Q: What does r²SCAN give for the carbon–lanthanum complex (C_O–La_Hf) in monoclinic HfO₂ (P2₁/c) (charge -1, on the O site with 4 Hf at 2.14 to 2.25 Å) (remark: such values missed their lab check)?
A: The initial-state O 1s core-level shift ΔE_B with respect to the perfect crystal for the atom at 3.2 Å from the defect centre is -0.67 eV, the O 1s binding energy shift from the defect-free crystal in the initial-state approximation, for one atom 3.3 Å from the defect centre (lower value of 2 site types at this distance) is -0.32 eV, the initial-state ΔE_B(O 1s) w.r.t. perfect crystal (one atom at r = 3.3 Å from defect center, higher-valued of 2 site types at this r) is -0.16 eV, the initial-state O 1s core-level shift ΔE_B with respect to the perfect crystal for the atom at 3.5 Å from the defect centre is -0.41 eV and the initial-state O 1s core-level shift ΔE_B with respect to the perfect crystal for the atom at 3.6 Å from the defect centre is -0.50 eV.